MgF2·2H2O [#12] / r2SCAN+rVV10 / conduction-band effective mass along b 0.51 mₑ / me* (13° from a*) 0.52 mₑ / effective electron mass at 13° to the c direction 0.53 mₑ
graftonite Fe3(PO4)2 / r2SCAN+U / me* (4° from a*) 0.62 mₑ / conduction-band effective mass along b 0.65 mₑ / effective electron mass at 4° to the c direction 0.77 mₑ
RbScPo2 [#166] / r2SCAN+rVV10 / me* in the ab plane 0.58 mₑ / effective electron mass in the c direction 1.3 mₑ
RbTmTe4 [#125] / r2SCAN+rVV10 / me* in the ab plane 0.44 mₑ / effective electron mass in the c direction 5.6 mₑ
Ge2S3Br2 [#2] / r2SCAN+rVV10 / effective electron mass at 21° to the c direction 0.95 mₑ / electron m* at 5° relative to [11−1] 1.1 mₑ / electron m* at 18° relative to [1−10] 1.4 mₑ
Bi4MnS7 [#12] / r2SCAN+rVV10 / conduction-band effective mass along b 0.14 mₑ / me* along a 0.27 mₑ / effective electron mass along c* 1.2 mₑ
C16H24CoKO10 [#146] / r2SCAN+rVV10 / me* in the ab plane 31 mₑ / effective electron mass in the c direction 42 mₑ
KLiCoCl4 [#11] / r2SCAN+U+rVV10 / conduction-band effective mass along b 22 mₑ / effective mass of electrons at an angle of 2° to the crystallographic a axis 26 mₑ
MTT-type zeolite SiO2 [#59] / DFT-r2SCAN / me* along a 0.59 mₑ / effective electron mass in the c direction 0.65 mₑ / conduction-band effective mass along b 0.67 mₑ; vs experiment: SiO2 (amorphous): electron mass = 0.5 m_e (film, tunnelling effective mass, thermally grown thin oxide, Fowler-Nordheim tunnelling)
Li2PbZnO4 [#10] / DFT-r2SCAN / conduction-band effective mass along b 0.38 mₑ / effective mass of electrons at an angle of 8° to the crystallographic a axis 0.39 mₑ / electron effective mass in a direction tilted 8 degrees from the perpendicular to the ab plane 0.43 mₑ
BaCuAmO2(BO3) [P4bm] / DFT-r2SCAN / me* in the ab plane 1.1 mₑ
GaNbVO6 [#102] / r2SCAN+U / me* in the ab plane 3.2 mₑ / effective electron mass in the c direction 4.6 mₑ
Bi3InMo2O12 [#15] / DFT-r2SCAN / effective electron mass at 8° to the c direction 1.4 mₑ / me* (8° from a*) 5.8 mₑ / conduction-band effective mass along b 15 mₑ
VRe2O9 [Cmc21] / r2SCAN+U+rVV10 / me* along a 1.6 mₑ / effective electron mass in the c direction 4.0 mₑ / conduction-band effective mass along b 16 mₑ
Mn2Hf3S8 [#12] / DFT-r2SCAN / conduction-band effective mass along b 0.35 mₑ / effective electron mass at 24° to the c direction 0.90 mₑ / electron effective mass along [101] 6.5 mₑ
Nd3RuO7 [#38] / DFT-r2SCAN / me* along a 1.1 mₑ / conduction-band effective mass along b 5.1 mₑ / effective electron mass in the c direction 9.9 mₑ
FrNa2BS3 [Pmmn] / r2SCAN+rVV10 / me* along a 0.82 mₑ / effective electron mass in the c direction 3.6 mₑ / conduction-band effective mass along b 4.2 mₑ
C14H15ClN2 [#4] / r2SCAN+rVV10 / conduction-band effective mass along b 4.4 mₑ / effective electron mass in the c direction 28 mₑ
LiBe4P3 [#166] / DFT-r2SCAN / me* in the ab plane 0.24 mₑ
PbAl2I2Br6 [#12] / r2SCAN+rVV10 / effective mass of electrons at an angle of 9° to the crystallographic a axis 0.72 mₑ / electron effective mass in a direction tilted 9 degrees from the perpendicular to the ab plane 1.0 mₑ / conduction-band effective mass along b 1.6 mₑ
Sr3Sc2(SeO3)6 [#167] / DFT-r2SCAN / me* in the ab plane 6.6 mₑ / effective electron mass in the c direction 5.5 mₑ
C12H6O4·2H2O [#2] / r2SCAN+rVV10 / effective mass of electrons at an angle of 3° to the crystallographic a axis 3.8 mₑ / conduction-band effective mass 30° off the ac-plane normal 5.0 mₑ / electron m* at 9° relative to [01−1] 9.1 mₑ
CdInVCl6 [#5] / r2SCAN+U+rVV10 / electron m* at 8° relative to [101] 0.93 mₑ / electron m* at 8° relative to [10−1] 4.7 mₑ / conduction-band effective mass along b 5.5 mₑ
C8H7N3S2 [#19] / r2SCAN+rVV10 / effective electron mass in the c direction 2.1 mₑ / conduction-band effective mass along b 3.4 mₑ / me* along a 8.4 mₑ
ZnCr2SnO6 [R3] / r2SCAN+U / me* in the ab plane 1.6 mₑ / effective electron mass in the c direction 2.3 mₑ
C12H8AgN2O4 [#14] / r2SCAN+rVV10 / effective electron mass in the c direction 15 mₑ / conduction-band effective mass along b 42 mₑ
Li4ZnH6 [Cc] / DFT-r2SCAN / electron effective mass in a direction tilted 8 degrees from the perpendicular to the ab plane 0.95 mₑ / conduction-band effective mass along b 1.1 mₑ / effective mass of electrons at an angle of 8° to the crystallographic a axis 1.8 mₑ
stannite-type Cu2MgSnS4 / DFT-r2SCAN / me* in the ab plane 0.20 mₑ / effective electron mass in the c direction 0.19 mₑ
Rb2Y2Te3Se [#156] / r2SCAN+rVV10 / me* in the ab plane 0.48 mₑ / effective electron mass in the c direction 0.72 mₑ
Li2GaAlO4 [#31] / DFT-r2SCAN / me* along a 0.40 mₑ / effective electron mass in the c direction 0.45 mₑ / conduction-band effective mass along b 0.49 mₑ
Ba2SrAs2 [#14] / r2SCAN+rVV10 / conduction-band effective mass along b 0.86 mₑ / effective electron mass at 11° to the c direction 1.3 mₑ / me* (11° from a*) 1.5 mₑ
RbTbZnTe3 [#63] / r2SCAN+rVV10 / me* along a 0.22 mₑ / effective electron mass in the c direction 1.1 mₑ / conduction-band effective mass along b 2.2 mₑ